DFT results

| Compound | System | Theory | Remark | Result |
|---|---|---|---|---|
| alpha-quartz SiO$_{2}$ | Pt at an interstitial site, atoms exchanged with reservoirs of the pure elements | rev-vdW-DF2 with HSE06 band edges | a lower state may be missing; not checked against measurements | defect formation energy at mid-gap 4.67 eV; most stable charge state with the Fermi level at midgap 0.00 e |
| a free-standing (011) film of 8 cation layers cut from polar orthorhombic (Pca21) HfO2 | polar axis c, with 4 H2O taken up on each face per 37 Å² cell | PBEsol on r2SCAN+rVV10 geometries | the same calculation in r2SCAN+rVV10 missed its lab check; includes the effect of the field from its faces' net charge; rough, as the bare film leaves this phase | mean H$_{2}$O uptake energy per molecule, relative to the adsorbate-free film (negative if downhill) -1.030 eV |
| BO on Ni-terminated delta-Ni$_{2}$Si(100) (axes b < a < c) | - | RPBE//rev-vdW-DF2 | the same calculation in rev-vdW-DF2 missed its lab check | E$_{f}$ [BH$_{3}$(g)/H$_{2}$O(g)/H$_{2}$(g) reference] -1.63 eV |
| amorphous In-Ga-Zn-O (In:Ga:Zn = 2:2:1) | In atom (bonded to 5 O at 1.98 to 2.29 Å), quenched structure 7, no defects | r2SCAN with semicore states | such values missed their lab check, which had only other elements; a learned potential made the glass | ¹¹⁵In nuclear quadrupole coupling constant (C_Q) -234 MHz |
| amorphous InGaZnO4 (cooled at 270 K/ps) | O atom (bonded to 1 In, 1 Ga and 2 Zn; 3.63 Å from the defect) at an O vacancy holding two H (charge +2; as one H on metal and a hydroxyl; the missing O was bonded to 2 In and 1 Ga; nearest metals Ga at 1.8 Å, In at 2.4 Å, Zn at 2.9 Å, In at 3.0 Å and In at 3.7 Å) | HSE06 on r2SCAN geometries | such values missed their lab check; a learned potential made the glass | ¹⁷O quadrupolar coupling constant C_Q -3.05 MHz |
| hydroxylated m-ZrO$_{2}$($\bar{1}$11) (4.5 bridging OH/nm²) after adsorption of 3.0 HF/nm² | removal of one surface atom as H2O(g), 1.33 nm² surface cell | r2SCAN+rVV10 | not checked against measurements; a rebuilt layer, which a real surface needn't reach; an upper bound | energy of removal at the most favourable site found, using surface ligands where any are needed 1.24 eV |
| the sublimation 2 VOF3(s) → V2F6O2(g) | layered structure, space group P21/c, 4 formula units per primitive cell | PBE0-D4//rev-vdW-DF2 | the same calculation in rev-vdW-DF2 missed its lab check on differences between like compounds; the volume may be wrong, to judge by measurements | sublimation energy at 0 K without ZPE 85.9 kJ/mol; ΔH$_{subl}$ at T = 298 K 81.4 kJ/mol |
| Ag substituting for W in free-standing monolayer 2H-WS$_{2}$ | - | HSE06 | such values missed their lab check | donor level (+1/0) above E$_{v}$ 0.46 eV; donor ionization energy (+1/0) 1.90 eV; ε(+1/0) vs. vacuum -5.65 eV; acceptor ionization energy (0/-1) 1.53 eV; acceptor level (0/-1) below E$_{c}$ 0.83 eV; ε(0/-1) vs. vacuum -4.59 eV |